Simulation summary

Task: estimate the DFT-r2SCAN result for the Mn3PtGa2 (10-13) surface [#187].
Answer: surface energy 1.30 J/m2

Q: What does r2SCAN+rVV10 give for CuMoS2 [#13]?
A: The volume is 15.6 Å³/atom.

Task: estimate the DFT-HSE06 result for SnSe5 [#12].
Answer: computed least direct gap 1.30 eV and computed band gap with spin-orbit coupling 0.77 eV

Task: estimate the r2SCAN+U result for BaLaMnF7 [P-1].
Answer: formation energy -3.91 eV/atom